First-principles data

tetragonal Ti<sub>2</sub>WMn<sub>3</sub> (space group No. 123), neutral tungsten on the manganese site (WMn) (8-fold site), supercell of 24 atoms by PBEsol+DMFT -> largest persistent d-electron local moment in the paramagnet 0.685 μB, largest equal-time local magnetic moment of any d shell 2.080 μB